Calculated properties

We ran DFT (r2SCAN) on the (001) surface of GdSeF [P4/nmm] and found that its ionization potential is 6.5 eV.